Computed values

HSE06 on r²SCAN geometries run on low-density a-InGaZnO4 (ρ = 5.53 g/cm³), In atom (bonded to 6 O; 2.57 Å from the defect) at interstitial H (charge +1; as a hydroxyl; nearest metals In at 2.6 Å, In at 2.6 Å, Zn at 2.8 Å, Ga at 3.0 Å and Ga at 3.0 Å) (remark: such values missed their lab check, which had only other elements; a learned potential made the glass) finished: quadrupole coupling C_Q of ¹¹⁵In = -113 MHz
HSE06 on r²SCAN geometries run on amorphous In2O3, In atom (bonded to 6 O; 3.20 Å from the defect) at interstitial H (charge +1; as a hydroxyl; nearest metals In at 2.6 Å, In at 2.6 Å, In at 2.9 Å, In at 3.0 Å and In at 3.2 Å) (remark: such values missed their lab check, which had only other elements; a learned potential made the glass) finished: quadrupole coupling C_Q of ¹¹⁵In = 114 MHz
HSE06 on r²SCAN geometries run on amorphous In-Ga-Zn oxide (In:Ga:Zn = 3:1:1), In atom (bonded to 5 O; 3.83 Å from the defect) at an O vacancy (charge +2; the missing O was bonded to 2 In and 2 Zn; nearest metals In at 2.2 Å, In at 2.3 Å, Zn at 2.4 Å, Zn at 2.8 Å and Zn at 3.0 Å) (remark: such values missed their lab check, which had only other elements; a learned potential made the glass) finished: quadrupole coupling C_Q of ¹¹⁵In = 282 MHz
LAK on r²SCAN geometries run on amorphous In-Ga-Zn oxide (In:Ga:Zn = 4:1:1), In atom (bonded to 5 O and 1 H; to 5 O without the defect; 2.02 Å from the defect) at interstitial H (charge -1; as H on metal; nearest metals In at 1.8 Å, In at 2.0 Å, In at 2.4 Å, In at 3.2 Å and In at 3.6 Å) (remark: such values missed their lab check, which had only other elements; a learned potential made the glass; the structure isn't a minimum in HSE06; usually not the lowest form at this charge; includes a lasting rearrangement of the glass) finished: quadrupole coupling C_Q of ¹¹⁵In = 279 MHz
HSE06 on r²SCAN geometries run on amorphous In-Ga-Zn oxide (In:Ga:Zn = 10:1:1), In atom (bonded to 5 O; 3.15 Å from the defect) at interstitial H (charge +1; as a hydroxyl; nearest metals In at 2.5 Å, In at 2.6 Å, In at 2.8 Å, In at 2.9 Å and In at 2.9 Å) (remark: such values missed their lab check, which had only other elements; a learned potential made the glass; the structure isn't a minimum in HSE06; includes a lasting rearrangement of the glass) finished: quadrupole coupling C_Q of ¹¹⁵In = 171 MHz
r2SCAN meta-GGA run on amorphous In-Ga-Zn oxide (In:Ga:Zn = 5:1:3), In atom (bonded to 6 O at 2.12 to 2.21 Å), defect-free, quenched sample 1 (remark: such values missed their lab check, which had only other elements; a learned potential made the glass) finished: quadrupole coupling C_Q of ¹¹⁵In = -168 MHz, field-gradient asymmetry η = 0.49
LAK on r²SCAN geometries run on amorphous In-Ga-Zn oxide (In:Ga:Zn = 3:1:2), In atom (bonded to 6 O at 1.99 to 2.54 Å), defect-free, quenched sample 7 (remark: such values missed their lab check, which had only other elements; a learned potential made the glass) finished: quadrupole coupling C_Q of ¹¹⁵In = -428 MHz
HSE06 on r²SCAN geometries run on amorphous indium gallium zinc oxide with an atomic ratio of In:Ga:Zn = 2:1:2, In atom (bonded to 6 O; 3.43 Å from the defect) at interstitial H (charge +1; as a hydroxyl; nearest metals Ga at 2.4 Å, In at 2.4 Å, In at 2.7 Å, Zn at 2.8 Å and Zn at 3.0 Å) (remark: such values missed their lab check, which had only other elements; a learned potential made the glass) finished: quadrupole coupling C_Q of ¹¹⁵In = 227 MHz
HSE06 on r²SCAN geometries run on amorphous indium gallium oxide with an atomic In:Ga ratio of 2:1, In atom (bonded to 6 O; 3.35 Å from the defect) at interstitial H (charge -1; as H on metal; nearest metals Ga at 1.8 Å, In at 1.8 Å, In at 2.9 Å, Ga at 3.0 Å and Ga at 3.3 Å) (remark: such values missed their lab check, which had only other elements; a learned potential made the glass; usually not the lowest form at this charge) finished: quadrupole coupling C_Q of ¹¹⁵In = 198 MHz
r2SCAN meta-GGA run on amorphous indium gallium oxide with an atomic In:Ga ratio of 1:1, In atom (bonded to 5 O; to 6 O without the defect; 2.39 Å from the defect) at an O vacancy (charge +2; the missing O was bonded to 2 In and 1 Ga; nearest metals In at 2.2 Å, In at 2.4 Å, Ga at 2.8 Å, Ga at 3.1 Å and Ga at 3.4 Å) (remark: such values missed their lab check, which had only other elements; a learned potential made the glass; includes a lasting rearrangement of the glass) finished: quadrupole coupling C_Q of ¹¹⁵In = -430 MHz, field-gradient asymmetry η = 0.63
HSE06 on r²SCAN geometries run on amorphous indium gallium zinc oxide with an atomic ratio of In:Ga:Zn = 1:3:2, In atom (bonded to 5 O at 2.02 to 2.27 Å), melt-quench model no. 5, without defects (remark: such values missed their lab check, which had only other elements; a learned potential made the glass) finished: quadrupole coupling C_Q of ¹¹⁵In = -340 MHz
r2SCAN meta-GGA run on amorphous indium gallium zinc oxide with an atomic ratio of In:Ga:Zn = 2:1:1, In atom (bonded to 5 O; 3.91 Å from the defect) at interstitial H (charge -1; as a hydroxyl; nearest metals In at 2.8 Å, In at 2.8 Å, In at 2.9 Å, In at 3.0 Å and In at 3.1 Å) (remark: such values missed their lab check, which had only other elements; a learned potential made the glass; it may ionize in a larger cell; metals trap two of the electrons, and in HSE06 such forms are almost never as stable as charge +1; includes a lasting rearrangement of the glass) finished: quadrupole coupling C_Q of ¹¹⁵In = 197 MHz, field-gradient asymmetry η = 0.60
r2SCAN meta-GGA run on amorphous indium gallium zinc oxide with an atomic ratio of In:Ga:Zn = 4:2:3, In atom (bonded to 5 O at 2.06 to 2.20 Å), melt-quench model no. 1, without defects (remark: such values missed their lab check, which had only other elements; a learned potential made the glass) finished: quadrupole coupling C_Q of ¹¹⁵In = -204 MHz, field-gradient asymmetry η = 0.56
r²SCAN with semicore states run on amorphous In-Ga-Zn oxide (In:Ga:Zn = 3:2:1), In atom (bonded to 5 O at 2.03 to 2.36 Å), defect-free, quenched sample 2 (remark: such values missed their lab check, which had only other elements; a learned potential made the glass) finished: quadrupole coupling C_Q of ¹¹⁵In = -176 MHz
LAK on r²SCAN geometries run on amorphous In-Ga-Zn oxide (In:Ga:Zn = 1:1:2), In atom (bonded to 5 O; 2.12 Å from the defect) at an O vacancy (charge +2; the missing O was bonded to 1 In and 3 Zn; nearest metals In at 2.1 Å, Zn at 2.3 Å, Zn at 2.5 Å, Zn at 2.8 Å and Ga at 3.4 Å) (remark: such values missed their lab check, which had only other elements; a learned potential made the glass) finished: quadrupole coupling C_Q of ¹¹⁵In = 281 MHz
HSE06 on r²SCAN geometries run on amorphous indium gallium oxide with an atomic In:Ga ratio of 3:1, In atom (bonded to 6 O at 2.13 to 2.23 Å), melt-quench model no. 2, without defects (remark: such values missed their lab check, which had only other elements; a learned potential made the glass; the sign means little, as η is near 1) finished: quadrupole coupling C_Q of ¹¹⁵In = -77 MHz